We ran DFT-r2SCAN on the (010) surface of Ba2Cu2FeF12 (P-1) (ending in F over F and BaCuF) and found that its direction-averaged surface stress (tensile positive) is 0.7 N/m.
When the (001) surface of Sc2IrO6 (P42/mnm) (ending in Sc over 2 O) is calculated with DFT-r2SCAN, the local magnetic moment of the topmost Ir atoms is 1.03 μB.
We ran DFT-r2SCAN on tetragonal tantalum silicide Ta2Si(100) (I4/mcm) (terminated by half a plane of Si over Ta) and found that its E_vac − E_F is 4.3 eV.
When N vacancy in CuAu-ordered GaAlN2 (P-4m2) is calculated with r2SCAN with HSE06 band edges, the zero-phonon line for hole capture in charge state 0 is 3.49 eV, the d_FC (hole capture, initial charge state 0) is 0.74 eV, the average vibrational quantum for hole capture by a center of charge 0 is 58 meV, the lower bound on the Huang–Rhys factor S for hole capture in charge state 0 is 12.9, the classical barrier height E_b for nonradiative h⁺ capture at q = 0 is 2.55 eV and the luminescence peak if a centre of charge 0 captures a hole radiatively is 2.75 eV.
When the (0001) surface of YCuAl (P-62m) (ending in Cu2Al3 over Y3Cu and, on the other side, ending in Y3Cu over Cu2Al3) is calculated with DFT-r2SCAN, the mean surface excess energy per unit area is 1.58 J/m^2 and the mean direction-averaged surface stress (tensile positive) is 0.8 N/m.
We ran DFT-HSE06 on the (111) surface of half-Heusler ScNiBi (F-43m) (ending in Bi over Ni, from the bulk band edges) and found that its conduction band minimum below the vacuum level is 4.4 eV.
When monoclinic scandium gallium nitride ScGa3N4(010) (Cm) (terminated by ScGa3N4 over ScGa3N4, from the bulk band edges) is calculated with DFT-r2SCAN, the valence band maximum below the vacuum level is 5.3 eV.
We ran DFT-HSE06 on S_O–Mg_Si in alpha-quartz SiO2 (P3221) and found that its net spin moment at charge +2 is 0 μB, its net spin moment at charge 0 is 0 μB, its net spin moment at charge -1 is 1 μB and its net spin moment at charge -2 is 0 μB.
We ran RPA+ on r2SCAN's orbitals on interstitial nickel diffusion in zinc-blende ZnSe (neutral) (remark: this method missed its lab check) and found that its migration barrier in all three dimensions is 0.54 eV.
We ran DFT-r2SCAN on monoclinic potassium bismuth oxide KBiO2(001) (C2/c) (terminated by O over KBi) and found that its calculated surface bandgap E_g is 2.15 eV.
We ran r2SCAN with HSE06 band edges on interstitial H in Sr2Al6O11 (Pnnm) (in the growth that favours it most) and found that its formation energy E_f of the defect with charge +1 for a Fermi level at the top of the valence band is -1.44 eV, its formation energy E_f of the defect with charge 0 for a Fermi level at the top of the valence band is 3.17 eV and its formation energy E_f of the defect with charge -1 for a Fermi level at the top of the valence band is 6.09 eV.
When interstitial Ga in zinc-blende GaSb (F-43m) is calculated with r2SCAN+rVV10 with HSE06 band edges, the (+/0) CTL above the VBM is 0.87 eV and the donor ionization energy (+/0) is 0.00 eV.